When the (100) surface of Cs5SiBiAs2 [Pnma] is calculated with r2SCAN, the VBM depth below vacuum is 1.75 eV.

When YZr₂B₆ [P6/mmm, #191] is calculated with r2SCAN, the compression modulus is 215 GPa.